NaSrLaTeO₆ (F-43m, No. 216) by PBE => volume 13.6 Å³ per atom
In₂GaAlS₆ (R3, No. 146), R3 ordered phase, 50% dissimilar pairs by HSE06+D3(BJ)-ATM (remark: doubtful: it includes the strain energy of another functional's geometry) => E − E(R3 order, 75% unlike pairs) 1.368 meV/atom
WHfS₂Se₂ (Pm, No. 6), at the lattice parameters of WMoS₂Se₂ by r2SCAN+D3(BJ) => electronic DOS in a window of about ±0.4 eV centered on the Fermi energy 0.451 states/eV per atom
Fe₅Ni (Cmmm, No. 65), +0.75% equibiaxial strain in (001) by PBE => volume 11.9 Å³ per atom